DFT results

DFT (r2SCAN) predicts that trigonal Hg₄Zn₂Se₅Te [P3m1] (+3% (101̄0) biaxial strain, out-of-plane dimension fixed) has an average nearest-neighbour interatomic distance of 2.639 angstrom, a shortest Te nearest-neighbour distance of 2.727 angstrom and a distance from Te to its farthest first-shell neighbor of 2.829 angstrom.

DFT (r2SCAN) predicts that cubic ZnTe [F4̄3m] (+0.75% shear, axes [110] and [001]) has an average nearest-neighbour interatomic distance of 2.644 angstrom, a shortest Te nearest-neighbour distance of 2.644 angstrom and a distance from Te to its farthest first-shell neighbor of 2.650 angstrom.

DFT (r2SCAN) gives orthorhombic In₄NAs₃ [Amm2] (-2.25% (001) biaxial strain, out-of-plane dimension fixed) an average nearest-neighbour interatomic distance of 2.382 angstrom, a shortest As nearest-neighbour distance of 2.525 angstrom and a distance from As to its farthest first-shell neighbor of 2.651 angstrom.

DFT-PBEsol predicts that monoclinic ordered In₀.₂₅Al₀.₇₅As [Pm] (at the lattice parameters of InAl₃P₄) has an average nearest-neighbour interatomic distance of 2.385 angstrom and an average distance from the As site to its 4 nearest neighbors of 2.413 angstrom.

rev-vdW-DF2 predicts that monoclinic N [C2/c] (uniaxially strained by +2% along [001], zero transverse strain) has an average nearest-neighbour interatomic distance of 1.108 angstrom, a shortest N nearest-neighbour distance of 1.108 angstrom and a distance from N to its farthest first-shell neighbor of 1.108 angstrom.

HSE06+D3 gives trigonal Bi₂STeCl₂ [P3m1] (uniaxially strained by +2% along [0001], zero transverse strain) an average nearest-neighbour interatomic distance of 2.873 angstrom, a shortest S nearest-neighbour distance of 2.729 angstrom and a distance from S to its farthest first-shell neighbor of 2.729 angstrom.

DFT (r2SCAN) gives β-CuCNS [P6₃mc] (+3.6% shear, axes [0001] and [11̄00]) an average nearest-neighbour interatomic distance of 1.469 angstrom, a shortest Cu nearest-neighbour distance of 1.884 angstrom and a distance from Cu to its farthest first-shell neighbor of 1.884 angstrom.

DFT (r2SCAN) predicts that Ru2Ni [I4/mmm] (on the lattice of Ru2Pt) has an average nearest-neighbour interatomic distance of 2.664 angstrom and an average distance from the Ni site to its 12 nearest neighbors of 2.737 angstrom.

hybrid DFT (HSE06) predicts that ScLu2AlO6 [C2/m] (on the lattice of ScIn2AlO6) has an average nearest-neighbour interatomic distance of 1.964 angstrom and an average distance from the Lu site to its 5 nearest neighbors of 2.237 angstrom.

r2SCAN+D3(BJ) gives tetragonal ordered Ta₀.₅Nb₁.₅Se [P4mm] (+3% (001) biaxial strain, out-of-plane dimension fixed) an average nearest-neighbour interatomic distance of 2.726 angstrom, a shortest Se nearest-neighbour distance of 2.700 angstrom and a distance from Se to its farthest first-shell neighbor of 2.774 angstrom.

DFT (r2SCAN) gives rhombohedral Ti₂InC [R3m] (at the lattice parameters of MgTi₂C) an average nearest-neighbour interatomic distance of 2.360 angstrom and an average distance from the In site to its 12 nearest neighbors of 3.121 angstrom.

DFT (r2SCAN) gives LaRh2Si2N [I4/mmm] (+4.5% biaxial strain in the (100) plane, other dimensions held) an average nearest-neighbour interatomic distance of 2.183 angstrom, a shortest La nearest-neighbour distance of 2.912 angstrom and a distance from La to its farthest first-shell neighbor of 2.912 angstrom.

DFT (r2SCAN) predicts that hexagonal SrRa₂Br₆ [P6̄2m] (at the lattice parameters of Ba₂SrBr₆) has an average nearest-neighbour interatomic distance of 3.268 angstrom and an average distance from the Ra site to its 9 nearest neighbors of 3.421 angstrom.

DFT (r2SCAN) predicts that rhombohedral ZnCd₄Mg₂S₇ [R3m] (at the lattice parameters of Mg₂Cd₄ZnSe₇) has an average nearest-neighbour interatomic distance of 2.570 angstrom and an average distance from the S site to its 4 nearest neighbors of 2.605 angstrom.

hybrid DFT (HSE06) predicts that PbAl4Sb4S [R3m] (on the lattice of CdAl4Sb4S) has an average nearest-neighbour interatomic distance of 2.562 angstrom and an average distance from the Pb site to its 4 nearest neighbors of 2.821 angstrom.

DFT-PBEsol gives trigonal LaBa [P3̄m1] (at the lattice parameters of BaSr) an average nearest-neighbour interatomic distance of 3.986 angstrom and an average distance from the La site to its 12 nearest neighbors of 4.119 angstrom.

rVV10 gives alpha-O [C2/m] (at 3 GPa) (remark: doubtful) an average nearest-neighbour interatomic distance of 1.226 angstrom, a shortest O nearest-neighbour distance of 1.226 angstrom, a distance from O to its farthest first-shell neighbor of 1.226 angstrom and a relative volume variation of -21.23 %.

DFT (r2SCAN) gives BaSrAs2 [P-6m2] (on the lattice of BaCaAs2) an average nearest-neighbour interatomic distance of 2.894 angstrom and an average distance from the Sr site to its 6 nearest neighbors of 3.046 angstrom.

DFT (r2SCAN) gives half-Heusler PtTiGe [F4̄3m] (+3% (110) biaxial strain, out-of-plane dimension fixed) an average nearest-neighbour interatomic distance of 2.613 angstrom, a shortest Ge nearest-neighbour distance of 2.614 angstrom and a distance from Ge to its farthest first-shell neighbor of 2.642 angstrom.

DFT (r2SCAN) predicts that rhombohedral ordered In₀.₇₅Al₀.₂₅P₀.₇₅Sb₀.₂₅ [R3m] (at the lattice parameters of In₃AlAs₃Sb) has an average nearest-neighbour interatomic distance of 2.621 angstrom and an average distance from the P site to its 4 nearest neighbors of 2.620 angstrom.

DFT (r2SCAN) predicts that monoclinic Ta₂AlLuO₈ [P2/m] (at the lattice parameters of ScAlTa₂O₈) has an average nearest-neighbour interatomic distance of 1.946 angstrom and an average distance from the Lu site to its 6 nearest neighbors of 2.149 angstrom.

DFT (r2SCAN) predicts that tetragonal ordered Mg₀.₅Cd₀.₂₅Zn₀.₂₅O [P4mm] (-4.5% (001) biaxial strain, out-of-plane dimension fixed) has an average nearest-neighbour interatomic distance of 2.038 angstrom, a shortest Mg nearest-neighbour distance of 1.973 angstrom and a distance from Mg to its farthest first-shell neighbor of 2.105 angstrom.

r2SCAN+D3(BJ) gives rhombohedral ScAs₃S₆ [R3m] (at the lattice parameters of ScAs₃Se₆) an average nearest-neighbour interatomic distance of 2.565 angstrom and an average distance from the S site to the atoms in its nearest-neighbour shell of 2.637 angstrom.

DFT (r2SCAN) predicts that tetragonal CoZn₃N [P4/mmm] (uniaxially strained by +2% along [001], zero transverse strain) has an average nearest-neighbour interatomic distance of 2.124 angstrom, a shortest Co nearest-neighbour distance of 1.850 angstrom and a distance from Co to its farthest first-shell neighbor of 1.850 angstrom.